Crystal	Case	Theory	Remark	C_Q (e²qQ/h) of ¹⁷O [MHz]
low-density a-InGaZnO$_4$ (ρ = 5.53 g/cm³)	O atom (bonded to 2 Ga and 1 Zn at 1.83 to 2.09 Å), quenched structure 3, no defects	LAK on r²SCAN geometries	such values missed their lab check; a learned potential made the glass	3.54